First-principles data

Within r2SCAN on HSE06 geometries, a pair made of a B dopant on a C site and a Be dopant on a Si site in 4H-carborundum (P63mc, #186) (4H polytype, charge 0, spin 1/2, on the hexagonal site of Si and the quasi-cubic site of C, about Cs symmetry, nucleus: C with 4 Si at 1.87 to 1.90 Å, 3.12 Å from the atom with the most spin, mean of 2 alike) (remark: this charge is never the stable one; probably depends on the cell's size; in a test radical the isotropic part was over 25% off the all-electron value) is found to have an isotropic ¹³C hyperfine coupling constant of 5.87 MHz and an axial component b of the carbon-13 hyperfine tensor (A∥ = a + 2b) of 4.23 MHz.
Mg on C's site next to O on C's site in C (Fd-3m) (charge +1, spin 3/2, about Cs symmetry, nucleus: C with 3 C at 1.50 to 1.51 Å and 1 Mg at 2.04 Å, 4.27 Å from the atom with the most spin) was studied in DD-PBE0 on HSE06 geometries (remark: the ground state is unsure), where its isotropic ¹³C hyperfine coupling constant equals 34.9 MHz, its axial component b of the carbon-13 hyperfine tensor (A∥ = a + 2b) equals 14.0 MHz and its ∫(ρ↑ − ρ↓) dV over the atom's Voronoi cell equals 0.366 electrons.